We ran DFT-PBEsol on Sr2HgP2 [Cmc21] and found that its bulk modulus B is 49 GPa.
When Ta4ReMo2Ir [Pmmm] is calculated with DFT-HSE06, the bulk modulus B is 277 GPa.
We ran DFT-r2SCAN on FePd2Ni5 [I4/mmm] and found that its bulk modulus B is 203 GPa.
When FeCo6Pd2 [C2/m] is calculated with EAM (force field), the bulk modulus B is 169 GPa.
We ran MACE-MPA-0 (machine-learned potential) on Ir2Co8NiPt [C2] and found that its bulk modulus B is 220 GPa.
When Ca4Cd3AuZn8 [Cm] is calculated with MACE-MPA-0 (machine-learned potential), the bulk modulus B is 45 GPa.
When La3PdGe3 [Imm2] is calculated with DFT-PBEsol, the bulk modulus B is 71 GPa.
When Cu3Ta2O8 [P-1] is calculated with DFT-PBEsol (remark: not the ground state), the bulk modulus B is 117 GPa.
We ran DFT-HSE06 on normal spinel magnesium orthostannate [Fd-3m] and found that its bulk modulus B is 160 GPa.
We ran PET-OMAD-S (machine-learned potential) on In2GeS [I-42d] and found that its bulk modulus B is 47 GPa.
We ran DFT-HSE06 on TaW3GeSi7 [P4mm] and found that its bulk modulus B is 224 GPa.
When RbHI2 [I4/mcm] is calculated with DFT-HSE06, the bulk modulus B is 8 GPa.